[DFT-r2SCAN] m-zirconium(IV) oxide, Ge(Zr)-N(O), most stable configuration of each charge state (remark: its two charges lie on unlike sites or axes; not checked against measurements): E(3+/1+) - E_VBM = 1.27 eV, pressure coefficient of the energy separation from the VBM up to the (+3/+1) level = -3 meV/GPa, pressure coefficient of EC − ε(+3/+1) = 3 meV/GPa
[G₀W₀@r2SCAN + r2SCAN relaxation energies] zinc-blende GeSi, K(Ge) defect (remark: not converged with the cell's size; not checked against measurements): acceptor ionization energy (0/1−) = 0.81 eV